DFT-r2SCAN run on W3B (Cmcm) finished: density = 17.62 g/cm³, energy above competing phases = 77 meV/atom, cohesive energy = 7.65 eV/atom, states at Fermi level = 0.49 per eV per atom
DFT-r2SCAN run on U-Co-Ga compound UCoGa (#189) finished: density = 12.20 g/cm³, energy above competing phases = -62 meV/atom, cohesive energy = 4.67 eV/atom, states at Fermi level = 0.68 per eV per atom [expt.: density = 11.96 g/cm³ (300 K)]
DFT-r2SCAN run on Ca-Pt-Ga compound CaPt₄Ga₂ (#136) finished: density = 13.24 g/cm³, energy above competing phases = 29 meV/atom, cohesive energy = 5.18 eV/atom, states at Fermi level = 0.37 per eV per atom
DFT-r2SCAN run on Ca2OsAl3 (P63/mmc) finished: density = 4.92 g/cm³, energy above competing phases = 13 meV/atom, cohesive energy = 4.25 eV/atom, states at Fermi level = 0.47 per eV per atom
r2SCANh run on LaPdO3 (Pnma) finished: density = 7.54 g/cm³, energy above competing phases = 60 meV/atom
r2SCAN+rVV10 run on PaMnSi2 (Pnma) finished: density = 8.49 g/cm³, energy above competing phases = -9 meV/atom, cohesive energy = 5.54 eV/atom, states at Fermi level = 0.75 per eV per atom
DFT-r2SCAN run on zinc orthogermanate (Zn₂GeO₄) (#91) finished: density = 6.11 g/cm³, energy above competing phases = -29 meV/atom, cohesive energy = 4.35 eV/atom [expt.: Zn2GeO4 (R-3): density = 4.823 g/cm³]
DFT-PBEsol run on indium tin oxide InSnO₂ (#166) finished: density = 7.00 g/cm³, energy above competing phases = 68 meV/atom, states at Fermi level = 0.13 per eV per atom
r2SCAN+rVV10 run on HfHS (#166) finished: density = 7.77 g/cm³, energy above competing phases = 53 meV/atom, cohesive energy = 5.25 eV/atom, states at Fermi level = 0.15 per eV per atom
DFT-r2SCAN run on MnCo2Al4 (I4/mmm) finished: density = 5.27 g/cm³, energy above competing phases = 27 meV/atom, cohesive energy = 4.27 eV/atom, states at Fermi level = 0.28 per eV per atom
r2SCAN+rVV10 run on Sc4Sb3Te (Cmmm) finished: density = 5.56 g/cm³, energy above competing phases = 8 meV/atom, cohesive energy = 4.68 eV/atom, states at Fermi level = 0.29 per eV per atom
DFT-r2SCAN run on PrPd2PtB (P4mm) finished: density = 11.23 g/cm³, energy above competing phases = 16 meV/atom, states at Fermi level = 0.16 per eV per atom
DFT-r2SCAN run on Pd-Cu compound Pd₄Cu (#139) finished: density = 11.37 g/cm³, energy above competing phases = 4 meV/atom, cohesive energy = 4.10 eV/atom, states at Fermi level = 1.29 per eV per atom
r2SCAN+rVV10 run on Tb-Ir-In compound TbIrIn (#189) finished: density = 12.30 g/cm³, energy above competing phases = -8 meV/atom, states at Fermi level = 0.61 per eV per atom
r2SCAN+rVV10 run on Sc2ZrN2 (Immm) finished: density = 4.93 g/cm³, energy above competing phases = 70 meV/atom, cohesive energy = 6.54 eV/atom, states at Fermi level = 0.51 per eV per atom
DFT-r2SCAN run on potassium magnesium zinc fluoride K₂MgZnF₆ (#225) finished: density = 3.62 g/cm³, energy above competing phases = 1 meV/atom, cohesive energy = 4.22 eV/atom
r2SCAN+rVV10 run on beta-strontium imide finished: density = 4.16 g/cm³, energy above competing phases = -129 meV/atom, cohesive energy = 3.90 eV/atom
DFT-r2SCAN run on MgHf15Ge16 (Cm) finished: density = 11.00 g/cm³, energy above competing phases = 33 meV/atom, cohesive energy = 5.61 eV/atom, states at Fermi level = 0.28 per eV per atom
HSEsol run on titanium aluminum bismuth antimonide TiAl₃₁Bi₁₆Sb₁₆ (#5) finished: density = 5.34 g/cm³, energy above competing phases = 45 meV/atom
DFT-r2SCAN run on Ba2InTaO6 (Fm-3m) finished: density = 7.72 g/cm³, energy above competing phases = -71 meV/atom, cohesive energy = 6.11 eV/atom
DFT-r2SCAN run on Sc-Co-Zn compound Sc₂CoZn (#123) finished: density = 5.19 g/cm³, energy above competing phases = -7 meV/atom, cohesive energy = 3.94 eV/atom, states at Fermi level = 0.51 per eV per atom
r2SCAN+rVV10 run on Ag2Ga2TeSe3 (C2) finished: density = 5.79 g/cm³, energy above competing phases = 12 meV/atom, cohesive energy = 3.33 eV/atom
r2SCAN+U+rVV10 run on Mn₇Sb₁₀O₁₈Br₈ (#2) finished: density = 5.05 g/cm³, energy above competing phases = -34 meV/atom
r2SCAN+rVV10 run on Er-Mn-Bi compound Er₆MnBi₂ (#189) finished: density = 9.99 g/cm³, states at Fermi level = 0.38 per eV per atom